When AgSi2Sb2As (space group Cc) is calculated with vdW-DF3-opt2, the average DOS within approximately ±0.4 eV of the Fermi level is 0.222 states/eV per atom.
We ran HISS on Mn2CrTiS6 (space group R3) (remark: not the ground state) and found that its magnetic moment is 1.20 Bohr magnetons per atom.
We ran SevenNet-0 (machine-learned potential) on Pb3Zn3Se5Te (space group P3m1) (remark: without LO-TO splitting) and found that its highest phonon wavenumber at q = 0 (without LO–TO splitting) is 174 cm⁻¹.
When BaBiSbB2O7 (space group R3) is calculated with HSE06 hybrid DFT, the computed bandgap energy is 3.65 eV.
When C15 YbPt2 is calculated with HSE06 hybrid DFT, the average DOS within approximately ±0.2 eV of the Fermi level is 0.573 states/eV per atom.
When V2W2Mo3 (space group C2/m) is calculated with DFT (PBEsol), the average volume per atom is 14.8 A^3/atom.
We ran MS-B86bl on MgCuSTe (space group P4/mmm) (at 1.5 GPa) and found that its average volume per atom is 19.6 A^3/atom.
We ran r2SCAN meta-GGA on MgAl2ZrO6 (space group P-3m1) and found that its average volume per atom is 10.6 A^3/atom.
When NbV2Ge6 (space group C222) (-1.5% biaxial strain in the (010) plane) is calculated with OFR2, the computed bandgap energy is 0.00 eV.
We ran PET-OMat-S (machine-learned potential) on Hf5Tl2N3 (space group R-3m) (remark: without LO-TO splitting) and found that its highest phonon wavenumber at q = 0 (without LO–TO splitting) is 516 cm⁻¹.
We ran PET-OMat-S (machine-learned potential) on NiTlSe (space group C2/m) and found that its average volume per atom is 23.2 A^3/atom.
When Si3Se4 (space group C2/m) is calculated with DFT-LDA, the computed bandgap energy is 0.00 eV.
When NaClF (space group I4/mmm) is calculated with HSE06 hybrid DFT, the me* is 1.04 m0.
We ran HSE06 hybrid DFT on Mg2CuGaSe4 (space group I-4) (at 6 GPa) and found that its (V − V0)/V0 is -8.434 %.
We ran SCAN on Ti3Fe4Ga (space group P4/mmm) (+4.5% biaxial strain in the (001) plane) and found that its average volume per atom is 13.2 A^3/atom.
When Sr2CuSb (space group Fm-3m) (on the lattice of Sr2AuSb) is calculated with PET-OMat-S (machine-learned potential), the bulk modulus B is 31 GPa.
We ran HSE06+D3(BJ) on Eu4PdCuZn2 (space group P-6m2) and found that its average volume per atom is 29.1 A^3/atom.
When BaCaRuAlO6 (space group F-43m) is calculated with HSE06 hybrid DFT (remark: not the ground state), the average volume per atom is 11.5 A^3/atom.
When In2SeS (space group P21/m) is calculated with r²SCAN+D3(BJ) (remark: doubtful), the bulk modulus B is 28 GPa.
We ran B1WC on Sr2CuF6 (space group Cmce) and found that its computed bandgap energy is 4.40 eV.
We ran r2SCAN meta-GGA on TaTiMoPd (space group P4mm) (+1.5% shear strain between [100] and [001]) and found that its average nearest-neighbor distance ⟨dNN⟩ is 2.722 Å, its minimum first-shell distance around Mo is 2.706 Å and its longest Mo–neighbour distance in the first coordination sphere is 3.224 Å.
We ran BLYP on TiMo2 (space group Fd-3m) and found that its average DOS within approximately ±0.2 eV of the Fermi level is 0.608 states/eV per atom.
We ran r2SCAN meta-GGA on LaAu6Si2 (space group P4/mmm) (+1.6% biaxial strain in the (001) plane, other dimensions held) and found that its average DOS within approximately ±0.2 eV of the Fermi level is 0.363 states/eV per atom, its ΔE vs. the undeformed cell is 6.536 meV/atom and its average in-plane stress (σxx + σyy)/2 (tensile > 0) is 3.373 GPa.
We ran rMS-RPBEl on alpha-Pt2Si (-1% uniaxial strain along [110]) and found that its average DOS within approximately ±0.2 eV of the Fermi level is 0.241 states/eV per atom, its ⟨vF⟩ is 10.78 10⁵ m/s, its ΔE vs. the undeformed cell is 1.805 meV/atom and its uniaxial stress σ (positive in tension) is -3.803 GPa.